Simulation summary

At the HSE06+D3(BJ) level, a 2D form of TaSn4S5Se5 in Cm (2-layer) shows a DOS within ~0.2 eV of EF of 0.091 states/eV per atom.

At the PBEsol level, Pb2In3GaO8 in R-3m shows an average volume per atom of 14 Å³/atom.

At the PBEsol level, ZrRhZnIn in F-43m shows an elastic stiffness constant C44 of 69.23 GPa and a Poisson's ratio (Hill) of 0.393.

At the r2SCAN level, a substitutional ruthenium impurity at the aluminum site in B20 PtAl in P213 (substitution level 1/16) shows a unit-cell edge length a of 4.888 Å, an average nearest-neighbor distance at the 7-coordinate dopant site of 2.715 Å and a change in cell volume per atom of 0.624 %.

At the r²SCAN+rVV10 level, the (111) surface of vacancy-ordered double perovskite K2TiCl6 in Fm-3m (22.5 Å film) shows a surface energy σ of 0.2 J/m².

At the HSE06 level, YNbAsO in P4/nmm shows a computed band gap of 0.0 eV.

At the HSE06 level, tantalum dihydride (111) in Fm-3m (slab thickness = 15.6 Å) (remark: doubtful: it includes the strain energy of another functional's geometry) shows a surface energy σ of 1.1 J/m².

According to r²SCAN+D3(BJ)-ATM, Hg2ZnSTe2 (100) in I-4m2 (slab thickness = 8.7 Å) has a surface energy σ of 0.3 J/m².

At the vdW-DF3-opt2 level, Cl substituting for Se (site 3 of 3) in a sheet of In4Se3S (1 in 12) (remark: doubtful) shows an E_vac − EF of 4.3 eV.

According to r²SCAN+SOC, a substitutional sulfur impurity at the phosphorus site (next to 3 B) in InBP2 in R3m (dopant: S, 6.25%) (remark: doubtful: the cells may differ in a second way, such as a distortion that only some of them made, so their differences needn't come from the stated change) has a DOS within ~0.4 eV of EF of 0.161 states/eV per atom.

At the r2SCAN level, Cr4GeC2As (11-20) in P-6m2 (slab thickness = 4.4 Å) (remark: doubtful) shows an E_vac − EF of 4.5 eV.

At the PBEsol level, a film with its surfaces parallel to the (001) planes of Ir2Ni (t_film ≈ 12 Å, surface ∥ parent {110}_cubic) shows a DOS within ~0.2 eV of EF of 1.498 states/eV per atom.

At the r2SCAN level, CoPtGe4 (11-20) in R-3m (slab thickness = 4.1 Å) shows a mean nearest-neighbour (NN) spacing of 2.405 Å, a z_max − z_min of the slab's atomic positions of 2.185 Å and a shortest interatomic distance of 2.298 Å.

At the PET-OMat-S (machine-learned potential) level, the (11-20) surface of MnFe3Ni in R3m (6.1 Å film) shows a surface energy σ of 2.5 J/m².

According to MACE-MPA-0 (machine-learned potential), Ba2Sn3O8 in C2/m has an average volume per atom of 17 Å³/atom.

According to PET-MAD-S 1.6 (machine-learned potential), Y3Cu2Au in P4/mmm has a B0 of 74 GPa.